Simulation summary

Task: estimate the DFT (PBEsol) result for FeS2Se2Ti2 (space group C2/m).
Answer: cell volume per atom 15.6 Å^3/atom

Q: What does DFT (PBEsol) give for Ge2SiSn (space group Pm) (uniaxially strained by -2% along [001])?
A: The cell volume per atom is 24.4 Å^3/atom.

Task: estimate the GFN1-xTB (tight binding) result for GeSi3 (space group P2/m) (ε_biax = +1.6% in the (001) plane).
Answer: cell volume per atom 23.1 Å^3/atom

Q: What does DFT-LDA give for AlClLiP (space group R3m)?
A: The cell volume per atom is 21.1 Å^3/atom.